First-principles data

Formula, Space group, System, Functional, Remark, Result
Al2Sr3As4, No. 15, p-type conduction, r²SCAN+SOC, -, thermoelectric power (TEP) at 300 K with doping of 1e+18 per cubic centimetre 396 μV/K; thermoelectric power (TEP) at 300 K with doping of 1e+19 per cubic centimetre 208 μV/K; thermoelectric power (TEP) at 300 K with doping of 1e+20 per cubic centimetre 72 μV/K; thermoelectric power (TEP) at 300 K with doping of 1e+21 per cubic centimetre 14 μV/K
EuRbO2, No. 166, -, r2SCAN, -, one-dimensional r.m.s. amplitude of vibration of rubidium atoms at 0 K 0.048 Å; one-dimensional r.m.s. amplitude of vibration of europium atoms at 0 K 0.032 Å; one-dimensional r.m.s. amplitude of vibration of oxygen atoms at 0 K 0.061 Å
Fe5O8, No. 12, at 300 K, r²SCAN+U, -, cubic-to-harmonic force ratio in percent at classical thermal displacements 16; four-phonon percentage of the total scattering rate of heat-carrying phonons 6; off-diagonal contribution to lattice thermal conductivity in percent 8
Sr-åkermanite (strontium magnesium disilicate), No. 113, -, r2SCAN, -, vibrational free energy F_vib at T = 50 K 80 meV/atom; vibrational free energy F_vib at T = 100 K 78 meV/atom; vibrational free energy F_vib at T = 200 K 69 meV/atom; vibrational free energy F_vib at T = 298 K 54 meV/atom; vibrational free energy F_vib at T = 600 K -28 meV/atom; vibrational free energy F_vib at T = 1000 K -189 meV/atom
BaGaF5, P212121, holes, r²SCAN+SOC, "The holes are so heavy that they may hop rather than move in bands, which the calculation assumes", maximum PF/τ at 300 K 7.3 ×10¹⁰ W/(m K² s); maximum PF/τ at 600 K 7.7 ×10¹⁰ W/(m K² s); maximum PF/τ at 900 K 7.5 ×10¹⁰ W/(m K² s)
ZnCu2Zr, No. 225, -, r2SCAN, -, ħΩ_p 4.5 eV; root mean square electron velocity on the Fermi surface 0.60 ×10⁶ m/s; ω_log 11 meV; λ-weighted rms phonon frequency √⟨ω²⟩ 15 meV; product λ⟨ω²⟩ of electron-phonon coupling strength and mean-square phonon energy 74 meV²; phonon energy at 50% of the integrated e-ph coupling strength λ 9.7 meV
Cd2SnSiP4, I-4, electrons, r²SCAN+SOC, -, thermoelectric power (TEP) at 900 K with doping of 1e+18 per cubic centimetre -584 μV/K; thermoelectric power (TEP) at 900 K with doping of 1e+19 per cubic centimetre -392 μV/K; thermoelectric power (TEP) at 900 K with doping of 1e+20 per cubic centimetre -231 μV/K; thermoelectric power (TEP) at 900 K with doping of 1e+21 per cubic centimetre -116 μV/K
UBa2K3S6, No. 12, at 600 K, r²SCAN+rVV10, -, cubic-to-harmonic force ratio in percent at classical thermal displacements 29; four-phonon percentage of the total scattering rate of heat-carrying phonons 26; off-diagonal contribution to lattice thermal conductivity in percent 20
Ni3K2F8, No. 12, at 300 K, r²SCAN+U, -, a-axis lattice thermal conductivity of a single 100 nm grain 1.7 W/mK; lattice thermal conductivity along the b axis within a single 100 nm grain 2.6 W/mK; intragranular κ_lat along the c axis (grain size 100 nm) 2.9 W/mK
fluorite-type radium fluoride, -, at 300 K, r2SCAN, -, median mean free path Λ of thermal energy carriers 64 nm; median group velocity of heat-carrying phonons 1.8 km s⁻¹; thermal-conductivity-weighted median phonon lifetime 25 ps
W3Te4Se2, No. 187, -, r²SCAN+rVV10, -, energy above hull (E_hull) 62 meV/atom; cohesion energy 4.73 eV per atom; density 9.12 g cm⁻³; formation energy E_f calculated with spin–orbit coupling (SOC) -0.190 eV per atom
V3CP, No. 63, -, r2SCAN, -, "u_rms(P) along a at 298 K 0.054 Å; b-axis RMS displacement of P at 298 K 0.068 Å; u_rms,∥c(P, 298 K) 0.061 Å"
Li2B6O9F2, No. 9, electron carriers, HSE06+SOC, -, thermoelectric power (TEP) at 600 K with doping of 1e+18 per cubic centimetre -530 μV/K; thermoelectric power (TEP) at 600 K with doping of 1e+19 per cubic centimetre -333 μV/K; thermoelectric power (TEP) at 600 K with doping of 1e+20 per cubic centimetre -152 μV/K; thermoelectric power (TEP) at 600 K with doping of 1e+21 per cubic centimetre -19 μV/K
tantalum oxytrifluoride, No. 63, -, r²SCAN+rVV10, without LO-TO splitting, highest phonon wavenumber at q = 0 (without LO–TO splitting) 993 cm⁻¹
Sr2Ir, Fm-3m, -, r2SCAN, -, electron-phonon interaction constant λel-ph 0.45; percentage of the electron-phonon coupling constant λ from the three lowest branches 64 %; critical temperature for superconductivity 0.31 K; superconducting Tc from anisotropic theory 0.35 K; McMillan superconducting critical temperature 0.36 K; Allen-Dynes superconducting critical temperature 0.37 K
NaSbP2S6, P21, -, r2SCAN, -, ν of the strongest IR band 672 cm⁻¹; integrated IR intensity (strongest peak) 449 km/mol; total intensity of the IR-active modes 3276 km/mol; highest polar LO phonon frequency 686 cm⁻¹